Computed values

1. LaPdIn₅ in P4/mmm: DFT (r2SCAN) bare intraband plasma frequency ħω_p 5.36 eV, lowest principal unscreened plasma frequency 4.43 eV, lowest bulk plasmon energy 11.77 eV, Q_LSP (−ε′/ε″) at 633 nm 0.63, fraction of incident sunlight absorbed by an opaque specimen 33 %, visible light transmittance of a 10 nm film 21 %
2. Mn₃Ge in Pmmn: DFT (r2SCAN) electric field gradient (EFG) Vzz at germanium nuclei -2.19 ×10²¹ V/m², Ge-site field-gradient asymmetry parameter 0.00, size of the Ge NMR quadrupolar coupling CQ 10.4 MHz, highest NQR transition frequency for Ge 1.73 MHz